monoclinic InLuO$_{7}$Si$_{2}$ (C2, #5) by rSCAN -> calculated direct band gap 4.207 eV
tetragonal cupric oxide (CuO) (P4/nmm, #129) by WC -> electronic density of states near the Fermi level (within about 0.2 eV) 0.497 states/eV per atom, average Fermi velocity 4.776 10⁵ m/s
rhombohedral PbSSnTe (R3m, #160), +2.4% isotropic strain within the (11$\bar{2}$0) plane by revPBE -> strain energy E$_{s}$ 5.229 meV/atom, average in-plane normal stress (+ tensile, − compressive) 1.058 GPa
tetragonal copper thallium tin phosphide (CuTlSn$_{2}$P$_{4}$) (I$\bar{4}$, #82) by PET-MAD-S 1.6 (machine-learned potential) -> E$_{f}$ -0.06 eV per atom
CdInAlO4 (R3m) by MACE-MPA-0+D3(BJ) (machine-learned potential) -> min. optical phonon freq. at Γ (imag. as negative) 70.77 1/cm
tetragonal lead zirconium niobium oxide (Pb$_{2}$ZrNbO$_{6}$) (P4mm, #99) by SevenNet-0 (machine-learned potential) -> min. optical phonon freq. at Γ (imag. as negative) -25.49 1/cm
orthorhombic barium titanium tin oxide (Ba$_{3}$Ti$_{2}$SnO$_{9}$) (Cmmm, #65) by HSEsol -> calculated electronic band gap 3.71 eV
full-Heusler TaFe2Al (Fm-3m) by DFT (r2SCAN) -> calculated electronic band gap 0.71 eV
rhombohedral aluminum gallium oxide (AlGaO$_{3}$) (R3c, #161) by DFT-PBEsol -> a-axis length 4.890 angstrom, c 13.20 angstrom, ρ 5.273 g cm⁻³, average nearest-neighbour interatomic distance 1.885 angstrom, d$_{min}$(Ga–first shell) 1.916 angstrom, first-shell Ga bond distance (max.) 2.095 angstrom
MgCdZn2S4 (P3m1), +2% biaxial strain in the (0001) plane by DFT (r2SCAN) -> strain along the (0001) plane normal -1.450 %
tetragonal V$_{6}$PtPd intermetallic (P4/mmm, #123), +0.5% isotropic strain within the (001) plane by DFT-PBE -> a-axis length 4.179 angstrom, c 6.387 angstrom, ρ 9.037 g cm⁻³, average nearest-neighbour interatomic distance 2.630 angstrom, d$_{min}$(Pd–first shell) 2.630 angstrom, first-shell Pd bond distance (max.) 3.194 angstrom
tetragonal magnesium tin oxide (MgSnO$_{2}$) (P4/nmm, #129) by HSE06@PBE -> calculated direct band gap 2.781 eV